First-principles data

## gas-phase reaction Al(NMe2)(OH)2 → Al(NMe2)(OH) + OH
a collision-limit estimate on ωB97M(2)//PBE0-D3(BJ) results
remark: not checked against measurements
upper bound on log10(k∞/s⁻¹) at 200 °C: -40.9
upper bound on log10(k∞/s⁻¹) at 300 °C: -30.6
upper bound on log10(k∞/s⁻¹) at 400 °C: -23.4

## the gas-phase reaction Rh(MeCp)(C4H6) → Rh(MeCp) + butadiene, C4H6: butadiene
a collision-limit estimate on PBE0-D3(BJ) results
remark: not checked against measurements
upper bound on log10(k∞/s⁻¹) at 200 °C: -15.4
upper bound on log10(k∞/s⁻¹) at 300 °C: -9.1
upper bound on log10(k∞/s⁻¹) at 400 °C: -4.6

## gas-phase reaction AlMe2Br → AlMeBr + Me
a collision-limit estimate on r2SCAN-D4//PBE0-D3(BJ) results
remark: not checked against measurements
upper bound on log10(k∞/s⁻¹) at 200 °C: -17.0
upper bound on log10(k∞/s⁻¹) at 300 °C: -10.9
upper bound on log10(k∞/s⁻¹) at 400 °C: -6.6

## gas-phase reaction Ir(allyl)(CO)2 → Ir(allyl)(CO) + CO
a collision-limit estimate on PBE0-D3(BJ) results
remark: not checked against measurements
upper bound on log10(k∞/s⁻¹) at 200 °C: -10.4
upper bound on log10(k∞/s⁻¹) at 300 °C: -5.4
upper bound on log10(k∞/s⁻¹) at 400 °C: -1.9

## gas-phase reaction Co(dmap)2 → Co(dmap) + dmap, dmap: 1-dimethylamino-2-propoxo
a collision-limit estimate on PBE0-D3(BJ) results
remark: not checked against measurements
upper bound on log10(k∞/s⁻¹) at 200 °C: -26.6
upper bound on log10(k∞/s⁻¹) at 300 °C: -18.0
upper bound on log10(k∞/s⁻¹) at 400 °C: -12.0

## gas-phase reaction TeH(OtBu) → TeH + OtBu
a collision-limit estimate on ωB97M(2)//PBE0-D3(BJ) results
remark: not checked against measurements; spin-orbit coupling is treated only roughly
upper bound on log10(k∞/s⁻¹) at 200 °C: -5.9
upper bound on log10(k∞/s⁻¹) at 300 °C: -1.8
upper bound on log10(k∞/s⁻¹) at 400 °C: 1.0

## gas-phase reaction BiH2Ph → BiH2 + Ph
a collision-limit estimate on PBE0-D3(BJ) results
remark: not checked against measurements
upper bound on log10(k∞/s⁻¹) at 200 °C: -8.2
upper bound on log10(k∞/s⁻¹) at 300 °C: -3.7
upper bound on log10(k∞/s⁻¹) at 400 °C: -0.5

## gas-phase reaction InMe2F → InMe2 + F
a collision-limit estimate on PBE0-D3(BJ) results
remark: not checked against measurements
upper bound on log10(k∞/s⁻¹) at 200 °C: -37.4
upper bound on log10(k∞/s⁻¹) at 300 °C: -27.9
upper bound on log10(k∞/s⁻¹) at 400 °C: -21.2

## the gas-phase reaction Ru(PF3)4 → Ru(PF3)3 + PF3
a collision-limit estimate on r2SCAN-D4//PBE0-D3(BJ) results
remark: not checked against measurements; a ground state's spin is unsure
upper bound on log10(k∞/s⁻¹) at 200 °C: -1.6
upper bound on log10(k∞/s⁻¹) at 300 °C: 2.0
upper bound on log10(k∞/s⁻¹) at 400 °C: 4.6

## gas-phase reaction [InMe2(OiPr)]2 → 2 InMe2(OiPr)
a collision-limit estimate on r2SCAN-D4//PBE0-D3(BJ) results
remark: not checked against measurements
upper bound on log10(k∞/s⁻¹) at 200 °C: -2.3
upper bound on log10(k∞/s⁻¹) at 300 °C: 1.8
upper bound on log10(k∞/s⁻¹) at 400 °C: 4.6

## the gas-phase reaction ScCp2I → ScCp2 + I
a collision-limit estimate on ωB97M-V//PBE0-D3(BJ) results
remark: not checked against measurements; unsure, as CCSD(T) disagrees
upper bound on log10(k∞/s⁻¹) at 200 °C: -20.3
upper bound on log10(k∞/s⁻¹) at 300 °C: -13.9
upper bound on log10(k∞/s⁻¹) at 400 °C: -9.4

## the gas-phase reaction Rh(thd)3 → Rh(thd)2 + thd, thd: 2,2,6,6-tetramethyl-3,5-heptanedionato
a collision-limit estimate on r2SCAN-D4//PBE0-D3(BJ) results
remark: not checked against measurements
upper bound on log10(k∞/s⁻¹) at 200 °C: -12.7
upper bound on log10(k∞/s⁻¹) at 300 °C: -6.4
upper bound on log10(k∞/s⁻¹) at 400 °C: -2.0

## gas-phase reaction Be(OiPr)2 → Be(OiPr) + OiPr
a collision-limit estimate on ωB97M-V//PBE0-D3(BJ) results
remark: not checked against measurements
upper bound on log10(k∞/s⁻¹) at 200 °C: -38.6
upper bound on log10(k∞/s⁻¹) at 300 °C: -28.4
upper bound on log10(k∞/s⁻¹) at 400 °C: -21.3

## gas-phase reaction PMe2(SH) → PMe2 + SH
a collision-limit estimate on CCSD(T)//PBE0-D3(BJ) results
remark: not checked against measurements
upper bound on log10(k∞/s⁻¹) at 200 °C: -13.8
upper bound on log10(k∞/s⁻¹) at 300 °C: -8.3
upper bound on log10(k∞/s⁻¹) at 400 °C: -4.5

## gas-phase reaction SiMe3(CF3) → SiMe2(CF3) + Me
a collision-limit estimate on r2SCAN-D4//PBE0-D3(BJ) results
remark: not checked against measurements
upper bound on log10(k∞/s⁻¹) at 200 °C: -20.9
upper bound on log10(k∞/s⁻¹) at 300 °C: -14.0
upper bound on log10(k∞/s⁻¹) at 400 °C: -9.1

## gas-phase reaction HfCl3(OtBu) → HfCl3 + OtBu
a collision-limit estimate on PBE0-D3(BJ) results
remark: not checked against measurements
upper bound on log10(k∞/s⁻¹) at 200 °C: -36.9
upper bound on log10(k∞/s⁻¹) at 300 °C: -27.1
upper bound on log10(k∞/s⁻¹) at 400 °C: -20.2

## gas-phase reaction TeMe2 → TeMe + Me
a collision-limit estimate on r2SCAN-D4//PBE0-D3(BJ) results
remark: not checked against measurements; spin-orbit coupling is treated only roughly
upper bound on log10(k∞/s⁻¹) at 200 °C: -4.5
upper bound on log10(k∞/s⁻¹) at 300 °C: -0.7
upper bound on log10(k∞/s⁻¹) at 400 °C: 2.0

## gas-phase reaction AsH2Ph → AsH2 + Ph
a collision-limit estimate on ωB97M-V//PBE0-D3(BJ) results
remark: not checked against measurements
upper bound on log10(k∞/s⁻¹) at 200 °C: -15.3
upper bound on log10(k∞/s⁻¹) at 300 °C: -9.4
upper bound on log10(k∞/s⁻¹) at 400 °C: -5.3

## gas-phase reaction [AlMe2(NH2)]2 → 2 AlMe2(NH2)
a collision-limit estimate on ωB97M-V//PBE0-D3(BJ) results
remark: not checked against measurements
upper bound on log10(k∞/s⁻¹) at 200 °C: -5.3
upper bound on log10(k∞/s⁻¹) at 300 °C: -1.0
upper bound on log10(k∞/s⁻¹) at 400 °C: 2.1

## the gas-phase reaction Sn(hfac)2 → Sn(hfac) + hfac, hfac: hexafluoroacetylacetonato
a collision-limit estimate on PBE0-D3(BJ) results
remark: not checked against measurements
upper bound on log10(k∞/s⁻¹) at 200 °C: -18.6
upper bound on log10(k∞/s⁻¹) at 300 °C: -11.7
upper bound on log10(k∞/s⁻¹) at 400 °C: -6.8

## the gas-phase reaction TaHF4 → TaF4 + H
a collision-limit estimate on ωB97M-V//PBE0-D3(BJ) results
remark: not checked against measurements
upper bound on log10(k∞/s⁻¹) at 200 °C: -14.9
upper bound on log10(k∞/s⁻¹) at 300 °C: -9.3
upper bound on log10(k∞/s⁻¹) at 400 °C: -5.5

## gas-phase reaction Zr(NMe2)3(OPh) → Zr(NMe2)3 + OPh
a collision-limit estimate on ωB97M(2)//PBE0-D3(BJ) results
remark: not checked against measurements
upper bound on log10(k∞/s⁻¹) at 200 °C: -28.8
upper bound on log10(k∞/s⁻¹) at 300 °C: -20.4
upper bound on log10(k∞/s⁻¹) at 400 °C: -14.5

## the gas-phase reaction SnCl3(OtBu) → SnCl3 + OtBu
a collision-limit estimate on r2SCAN-D4//PBE0-D3(BJ) results
remark: not checked against measurements
upper bound on log10(k∞/s⁻¹) at 200 °C: -12.0
upper bound on log10(k∞/s⁻¹) at 300 °C: -6.5
upper bound on log10(k∞/s⁻¹) at 400 °C: -2.6

## gas-phase reaction [InEt]2 → 2 InEt
a collision-limit estimate on ωB97M(2)//PBE0-D3(BJ) results
remark: not checked against measurements; at the collision or kT/h limit
upper bound on log10(k∞/s⁻¹) at 200 °C: 13.0
upper bound on log10(k∞/s⁻¹) at 300 °C: 13.1